Simulation summary

According to r2SCAN+rVV10, an unsupported (112) nanosheet comprising 8 cationic layers of t-Hf₀.₅Zr₀.₅O₂ (P42/nmc) (indexed on a 3.6 × 3.6 × 5.2 Å cell, Hf and Zr in alternate planes, with 1 HCl taken up on each face per 37 Å² cell) (remark: not checked against measurements; it may have no barrier to the lower form; sensitive to the arrangement of H; only metastable) has a mean bond length of Cl bound to 1 cation (at the face with the lower vacuum level) of 2.41 Å, a mean Bader charge of Cl bound to 1 cation (at the face with the lower vacuum level) of -0.66 e, a mean bond length of O bound to 3 cations (at the face with the lower vacuum level) of 2.09 Å, a mean Bader charge of O bound to 3 cations (at the face with the lower vacuum level) of -1.30 e, a mean bond length of OH bound to 1 cation (at the face with the lower vacuum level) of 1.90 Å and a mean Bader charge of OH bound to 1 cation (at the face with the lower vacuum level) of -0.60 e.